DFT results

With r2SCAN+rVV10, we obtain for the (10-13) face of CsAu4 in No. 187 a surface formation energy of 0.49 J/m^2.